| formula | space group | case | method | remark | result |
|---|---|---|---|---|---|
| the gas-phase dissociation TeH(NEtMe)⁻ (in loosely held pieces) → Te(NEtMe) + H⁻ | - | - | ωB97M-V//ωB97X-D3(BJ) | not checked against measurements | dissociation energy at 0 K 2.45 eV |
| amorphous gallium zinc oxide with an atomic Ga:Zn ratio of 1:5 | - | O atom (neighbours Zn at 1.93 Å (which has 4 O), Zn at 1.95 Å (3 O), Ga at 1.96 Å (4 O), Zn at 1.97 Å (4 O); 2.86 Å from the defect) at an O vacancy (charge +2; the missing O was bonded to 4 Zn; nearest metals Zn at 2.4 Å, Zn at 2.5 Å, Zn at 2.5 Å, Zn at 2.7 Å and Zn at 3.6 Å) | r²SCAN | not checked against measurements; a learned potential made the glass; without the cell's charged background, about 0.2 eV higher per unit of positive charge; with the core hole its sign may differ | initial-state O 1s binding-energy shift (relative to its element's mean in the defect-free film) 0.98 eV; initial-state O 1s binding-energy shift (relative to the same atom without the defect) 0.82 eV |
| silicon | - | substitutional Ga impurity neighboring a substitutional In impurity (GaSi–InSi), charge -1, spin 1/2, about C3v symmetry, nucleus: Ga with 3 Si at 2.36 to 2.37 Å and 1 In at 2.68 Å, part of the defect and with the most spin | PBEsol on HSE06 geometries | the isotropic part lacks core polarization | isotropic ⁶⁹Ga hyperfine coupling a 30.7 MHz; axial ⁶⁹Ga hyperfine coupling b (A∥ = a + 2b) 68.1 MHz |
| amorphous indium zinc oxide with an atomic In:Zn ratio of 5:1 | - | O atom (bonded to 3 In; 3.21 Å from the defect) at an O vacancy holding one H (charge +1; as H on metal; the missing O was bonded to 4 In; nearest metals In at 2.2 Å, In at 2.3 Å, In at 2.5 Å, In at 2.7 Å and Zn at 2.9 Å) | HSE06 on r²SCAN geometries | such values missed their lab check; a learned potential made the glass | quadrupole coupling C_Q of ¹⁷O 5.08 MHz |
| reaction TiCpCl3* + Al(CH3)3* → Al(CH3)3Cl* + TiCpCl2* on Al-terminated Al3Ti(110) | - | - | rev-vdW-DF2 | this method puts whole depositions too far uphill | reaction energy (each species adsorbed separately) -0.61 eV |
| bulk GaAs (F-43m) in which 3.12% of the arsenic sites are occupied by carbon (impurity density 6.9×10²⁰ cm⁻³) | - | periodic dopants in charge state q = 0, undoped lattice parameters from r2SCAN, w/o SOC | LAK on r²SCAN geometries | not checked against measurements | shift of the valence band edge on doping (aligned at the host's cores) 0.037 eV; spectral weight kept by the valence band edge 98 %; share of the valence band edge on C 1.8 %; shift of the conduction band edge on doping (aligned at the host's cores) -0.171 eV; spectral weight kept by the conduction band edge 77 %; share of the conduction band edge on C 3.8 % |
| gas-phase reaction WBr5 + H2 → WHBr4 + HBr | - | - | transition-state theory on ωB97M(2)//ωB97M-V | not checked against measurements; spin-orbit coupling is treated only roughly | log10 of the rate per molecule in s⁻¹ under 100 Pa of the co-reactant (200 °C) -6.8; log10 of the rate per molecule in s⁻¹ under 100 Pa of the co-reactant (300 °C) -5.0; log10 of the rate per molecule in s⁻¹ under 100 Pa of the co-reactant (400 °C) -3.8 |
| Al-doped wurtzite Ga0.75Sc0.25N with Al on 25% of cation sites | - | zero stress, single Ga24Sc12Al12N48 SQS, lowest-energy unconstrained switching path found, 48 f.u. reversed | r²SCAN | not checked against measurements | switching barrier 81.0 meV per formula unit |
| reaction cyclo[C(CH2CH3)CH2CH2CHCH]* → EtCpH* + H* on Si-terminated CoSi2(111) | - | EtCpH: 1-ethylcyclopentadiene | harmonic transition-state theory on r²SCAN+rVV10//rev-vdW-DF2 | the same calculation in rev-vdW-DF2 missed its lab check on barriers | log10 of the forward rate constant in s⁻¹ (200 °C) 5.8; log10 of the forward rate constant in s⁻¹ (300 °C) 7.0; log10 of the forward rate constant in s⁻¹ (400 °C) 7.9; log10 of the backward rate constant in s⁻¹ (300 °C, per site at unit coverages) 6.6 |
| pentatungsten trisilicide | I4/mcm, #140 | vacant W site (VW), mult. 4, site sym. -42m | r²SCAN | - | relaxation volume (128-site supercell) -7.7 Å³ |
| amorphous 2:1:1 indium-gallium-zinc oxide | - | In atom (with a share of the trapped electrons; neighbours O at 2.16, 2.16, 2.24 and 2.48 Å; nearest metal In at 2.73 Å; 2.77 Å from the defect) at interstitial H (charge -1; as a hydroxyl; nearest metals In at 2.7 Å, In at 2.8 Å, In at 2.9 Å, Ga at 2.9 Å and Ga at 2.9 Å) | LAK on r²SCAN geometries | such values missed their lab check, which had only other elements; a learned potential made the glass; metals trap two of the electrons, and in HSE06 such forms are almost never as stable as charge +1; includes a lasting rearrangement of the glass | quadrupole coupling C_Q of ¹¹⁵In 519 MHz; field-gradient asymmetry η 0.41 |
| thermal ALD sequence of Co[MeC(NMe)2]2 and then Al(CH3)3 for CoAl growth on (110)-oriented, Al/Co-terminated CoAl | - | doses: 10 Pa for 2 s then 100 Pa for 10 s, with 5 s purges, Me-amd: N,N'-dimethylacetamidinate | a mean-field microkinetic model on optB88-vdW//rev-vdW-DF2 (worse than guessing on published processes) | this model missed its lab check; the model has no sink for the precursor's carbon, so any that stays limits growth; no growth of CoAl, with solid C favoured; that may be false, as this functional puts deposition too far uphill; the co-reactant alone keeps depositing its own metal; not yet steady | net Al growth per cycle (300 °C) 0.49 atoms/nm²; net Co growth per cycle (300 °C) 0.00 atoms/nm² |